| crystal | symmetry | theory | result |
|---|---|---|---|
| Ra2CoB6O12 | R-3 | r2SCAN+U shifted to the HSE06 gap | refractive index at long wavelengths 1.70; electronic permittivity 2.90; refractive index at 589 nm 1.72; birefringence at long wavelengths 0.080; birefringence at 589 nm 0.084; Abbe number 67 |
| orthorhombic Ba₅SiBi₂ | Pnma | r2SCAN+rVV10 shifted to the HSE06 gap | refractive index at long wavelengths 3.59; electronic permittivity 12.9; refractive index at 589 nm 3.33; birefringence at long wavelengths 0.180; birefringence at 589 nm 0.630; onset of direct absorption at 1 per μm 0.93 eV |
| triclinic Ti₃TaO₈ | P1 | r2SCAN+U shifted to the HSE06 gap | refractive index at long wavelengths 2.44; electronic permittivity 5.94; refractive index at 589 nm 2.25; birefringence at long wavelengths 0.137; birefringence at 589 nm 0.280; onset of direct absorption at 1 per μm 1.50 eV |
| trigonal TlCaVCl₆ | P312 | r2SCAN+U+rVV10 shifted to the HSE06 gap | refractive index at long wavelengths 1.80; electronic permittivity 3.23; refractive index at 589 nm 1.85; birefringence at long wavelengths 0.000; birefringence at 589 nm 0.001; onset of direct absorption at 1 per μm 2.90 eV |
| monoclinic Tl₄ScBr₇ | C2/m | r2SCAN+rVV10 shifted to the HSE06 gap | refractive index at long wavelengths 2.13; electronic permittivity 4.53; refractive index at 589 nm 2.22; birefringence at long wavelengths 0.085; birefringence at 589 nm 0.107; Abbe number 16 |
| rhombohedral Na₂PdNpO₆ | R-3 | r2SCAN shifted to the HSE06 gap | refractive index at long wavelengths 2.59; electronic permittivity 6.71; refractive index at 589 nm 2.84; birefringence at long wavelengths 0.048; birefringence at 589 nm 0.072; onset of direct absorption at 1 per μm 2.83 eV |
| monoclinic Na₂IrH₇ | C2/c | r2SCAN+rVV10 shifted to the HSE06 gap | refractive index at long wavelengths 1.80; electronic permittivity 3.25; refractive index at 589 nm 1.84; birefringence at long wavelengths 0.023; birefringence at 589 nm 0.024; Abbe number 30 |
| monoclinic BaTeS₂O₈ | C2/m | r2SCAN shifted to the HSE06 gap | refractive index at long wavelengths 1.82; electronic permittivity 3.32; refractive index at 589 nm 1.86; birefringence at long wavelengths 0.168; birefringence at 589 nm 0.182; Abbe number 30 |
| Rb3LaCe2S6 | C2/m | r2SCAN+rVV10 shifted to the HSE06 gap | refractive index at long wavelengths 1.99; electronic permittivity 3.95; refractive index at 589 nm 2.04; birefringence at long wavelengths 0.091; birefringence at 589 nm 0.106; Abbe number 24 |
| orthorhombic K₃LaO₃ | Imma | r2SCAN shifted to the HSE06 gap | refractive index at long wavelengths 1.74; electronic permittivity 3.04; refractive index at 589 nm 1.80; birefringence at long wavelengths 0.068; birefringence at 589 nm 0.082; onset of direct absorption at 1 per μm 3.08 eV |
| triclinic C₁₈H₂₈N₄O₂S₂Si | P-1 | r2SCAN+rVV10 shifted to the HSE06 gap | refractive index at long wavelengths 1.74; electronic permittivity 3.02; refractive index at 589 nm 1.78; birefringence at long wavelengths 0.201; birefringence at 589 nm 0.233; Abbe number 21 |
| luzonite-type In₀.₂₅Ga₀.₇₅N | - | r2SCAN shifted to the HSE06 gap | refractive index at long wavelengths 2.35; electronic permittivity 5.51; refractive index at 589 nm 2.59; onset of direct absorption at 1 per μm 2.16 eV; calculated onset above band gap 0.01 eV; onset of direct absorption at 10 per μm 3.20 eV |
| monoclinic C₁₂H₆Br₂Cu₂FeN₈ | C2/c | r2SCAN+rVV10 shifted to the HSE06 gap | refractive index at long wavelengths 2.02; electronic permittivity 4.08; refractive index at 589 nm 2.19; birefringence at long wavelengths 0.280; birefringence at 589 nm 0.419; onset of direct absorption at 1 per μm 2.49 eV |
| monoclinic Na₃Y₂ScTe₆ | C2/m | r2SCAN shifted to the HSE06 gap+SOC | refractive index at long wavelengths 2.65; electronic permittivity 7.02; refractive index at 589 nm 3.15; birefringence at long wavelengths 0.199; birefringence at 589 nm 0.504; onset of direct absorption at 1 per μm 2.13 eV |
| cubic Cs₂ThAt₆ | Fm-3m | r2SCAN+rVV10 shifted to the HSE06 gap | refractive index at long wavelengths 2.12; electronic permittivity 4.50; refractive index at 589 nm 2.24; Abbe number 11; onset of direct absorption at 1 per μm 3.54 eV; calculated onset above band gap 0.22 eV |
| triclinic V₉Se₈ | P1 | r2SCAN shifted to the HSE06 gap | refractive index at long wavelengths 3.92; electronic permittivity 15.4; refractive index at 589 nm 3.85; birefringence at long wavelengths 0.753; birefringence at 589 nm 0.263; onset of direct absorption at 1 per μm 0.96 eV |
| triclinic C₁₀H₁₄N₂O₅ | P1 | r2SCAN+rVV10 shifted to the HSE06 gap | refractive index at long wavelengths 1.66; electronic permittivity 2.75; refractive index at 589 nm 1.69; birefringence at long wavelengths 0.259; birefringence at 589 nm 0.295; Abbe number 32 |
| monoclinic K₂Bi₈Se₁₃ | C2/m | r2SCAN shifted to the HSE06 gap+SOC | refractive index at long wavelengths 3.89; electronic permittivity 15.1; refractive index at 589 nm 4.58; birefringence at long wavelengths 0.447; birefringence at 589 nm 0.468; onset of direct absorption at 1 per μm 0.96 eV |
| orthorhombic La₂Se₃ | Pnma | r2SCAN+rVV10 shifted to the HSE06 gap | refractive index at long wavelengths 2.79; electronic permittivity 7.80; refractive index at 589 nm 3.21; birefringence at long wavelengths 0.049; birefringence at 589 nm 0.086; onset of direct absorption at 1 per μm 1.83 eV |
| BaSrOTe | Cmcm | r2SCAN+rVV10 shifted to the HSE06 gap | refractive index at long wavelengths 2.17; electronic permittivity 4.69; refractive index at 589 nm 2.28; birefringence at long wavelengths 0.039; birefringence at 589 nm 0.058; Abbe number 13 |
| ZnPuF6 | Fm-3m | r2SCAN shifted to the HSE06 gap | refractive index at long wavelengths 1.46; electronic permittivity 2.13; refractive index at 589 nm 1.47; Abbe number 55; onset of direct absorption at 1 per μm 4.64 eV; calculated onset above band gap 0.69 eV |
| triclinic C₈H₆Cl₂O₂ | P-1 | r2SCAN+rVV10 shifted to the HSE06 gap | refractive index at long wavelengths 1.79; electronic permittivity 3.19; refractive index at 589 nm 1.83; birefringence at long wavelengths 0.407; birefringence at 589 nm 0.455; Abbe number 24 |
| rhombohedral Ho₂SiI₂ | R-3m | r2SCAN+rVV10 shifted to the HSE06 gap | refractive index at long wavelengths 3.58; electronic permittivity 12.8; refractive index at 589 nm 2.22; birefringence at long wavelengths 1.097; birefringence at 589 nm 1.452; onset of direct absorption at 1 per μm 0.83 eV |
| monoclinic HfGe₂O₆ | C2/c | r2SCAN shifted to the HSE06 gap | refractive index at long wavelengths 1.75; electronic permittivity 3.05; refractive index at 589 nm 1.77; birefringence at long wavelengths 0.055; birefringence at 589 nm 0.059; Abbe number 52 |
| monoclinic C₈H₁₂O₂S | P2₁ | r2SCAN+rVV10 shifted to the HSE06 gap | refractive index at long wavelengths 1.66; electronic permittivity 2.75; refractive index at 589 nm 1.68; birefringence at long wavelengths 0.080; birefringence at 589 nm 0.091; Abbe number 47 |
| cubic FrPaTe₃ | Pm-3m | r2SCAN+rVV10 shifted to the HSE06 gap | refractive index at long wavelengths 3.51; electronic permittivity 12.3; refractive index at 589 nm 2.68; onset of direct absorption at 1 per μm 0.91 eV; calculated onset above band gap 0.06 eV; onset of direct absorption at 10 per μm 0.97 eV |
| monoclinic CaGa₂Br₈ | C2/m | r2SCAN+rVV10 shifted to the HSE06 gap | refractive index at long wavelengths 1.81; electronic permittivity 3.29; refractive index at 589 nm 1.85; birefringence at long wavelengths 0.051; birefringence at 589 nm 0.055; Abbe number 29 |
| Tl3PrY2Se6 | C2/m | r2SCAN+rVV10 shifted to the HSE06 gap | refractive index at long wavelengths 2.72; electronic permittivity 7.42; refractive index at 589 nm 2.99; birefringence at long wavelengths 0.076; birefringence at 589 nm 0.101; onset of direct absorption at 1 per μm 2.75 eV |
| Gd6WO12 | R-3 | r2SCAN shifted to the HSE06 gap | refractive index at long wavelengths 2.07; electronic permittivity 4.28; refractive index at 589 nm 2.12; birefringence at long wavelengths 0.039; birefringence at 589 nm 0.041; Abbe number 31 |
| rhombohedral Na₂TlPbCl₆ | R3 | r2SCAN+rVV10 shifted to the HSE06 gap | refractive index at long wavelengths 2.19; electronic permittivity 4.82; refractive index at 589 nm 1.66; birefringence at long wavelengths 0.123; birefringence at 589 nm 0.108; onset of direct absorption at 1 per μm 0.92 eV |
| monoclinic KMnSn₃O₈ | Cm | r2SCAN+U shifted to the HSE06 gap | refractive index at long wavelengths 1.93; electronic permittivity 3.72; refractive index at 589 nm 1.93; birefringence at long wavelengths 0.090; birefringence at 589 nm 0.074; onset of direct absorption at 1 per μm 1.56 eV |
| trigonal Rb₂Pb₂Ti₂O₇ | P-3m1 | r2SCAN shifted to the HSE06 gap | refractive index at long wavelengths 1.92; electronic permittivity 3.68; refractive index at 589 nm 1.98; birefringence at long wavelengths 0.085; birefringence at 589 nm 0.101; Abbe number 22 |